DFT results

| formula | space group | method | result |
|---|---|---|---|
| BSnTa2 | P6_3/mmc, no. 194 | r2SCAN meta-GGA | reflection dip wavelength λ_dip 520 nm; dip reflectance 40 % |
| Au11BaGa | C2/m, no. 12 | r2SCAN meta-GGA | distance between the nearest gold and gallium atoms 2.54 Å; dNN(Au–Au) 2.76 Å; distance between the nearest barium and gold atoms 3.43 Å |
| CaCl5FeK | C2/c, no. 15 | r2SCAN+U+rVV10 | enthalpy of formation -2.01 eV atom⁻¹ |
| zinc pyroarsenate | C2/m, no. 12 | r2SCAN meta-GGA | theoretical minimum direct energy gap 3.25 eV |